Calculated properties

Crystal, Case, Method, Remark, Electron barrier (interface that the polarization points away from) [eV], Electron barrier (interface that the polarization points toward) [eV], Hole barrier (interface that the polarization points away from) [eV], Hole barrier (interface that the polarization points toward) [eV]
a shorted capacitor of wurtzite Al0.67Sc0.33N (0001) between Mo(110) electrodes, "8 cation planes thick, ordered alloy with zigzag chains of the rarer cation, bcc Mo strained to fit the film, abrupt single-domain model, with Hf in place of all the outermost cations at its top interface, polarized away from the top interface", RPBE on r2SCAN+rVV10 geometries, the same calculation in HSE06 missed its lab check, 0.82, 1.27, 2.15, 1.70
ferroelectric o-phase (Pca21) Hf₀.₅Zr₀.₅O₂ (001) layer between two grounded Ti-terminated TiN (111) contacts, "8 cation planes thick, ordered alloy, rock-salt TiN strained to fit the film, single domain, polarization counted from cubic fluorite, with Sn in place of all the outermost cations at its top interface, polarized toward the top interface", HSE06 band edges on the r2SCAN+rVV10 line-up, this method missed its lab check; an interface reacted, 1.45, 2.19, 4.36, 3.62
orthorhombic (Pca2_1) HfO₂(111) ferroelectric capacitor with Ru(0001) electrodes at zero bias, "6 cation planes thick, hcp Ru strained to fit the film, abrupt single-domain model, polarization counted from cubic fluorite, with 1/2 O added and 1/2 H added for each outermost cation at its top interface, polarized toward the top interface", PBEsol with a finer k-mesh on r2SCAN+rVV10 geometries, the same calculation in HSE06 missed its lab check, 1.87, 2.06, 2.52, 2.33
short-circuited TiN(111)/Al₀.₆₇Sc₀.₃₃N(0001)/TiN(111) capacitor with a wurtzite film and Ti-terminated electrodes, "8 cation planes thick, ordered alloy with zigzag chains of the rarer cation, rock-salt TiN strained to fit the film, single domain, with Mg in place of all the outermost cations at its top interface, polarized away from the top interface", HSE06 band edges on the r2SCAN+rVV10 line-up, this method missed its lab check; the electrode is strained by up to 5.6%, 1.96, 2.08, 2.28, 2.15